First-principles data

Formula, Symmetry, Case, Method, Nb magnetic moment in the lowest-energy configuration [Bohr magnetons], Relaxation volume in the lowest-energy state [Å3], Nearest niobium-boron separation in the lowest-energy state [Å], Nearest niobium-zirconium separation in the lowest-energy state [Å]
ZrB2, P6/mmm, Nb migration by the interstitial mechanism, r2SCAN, 0, 32.4, 2.02, 2.52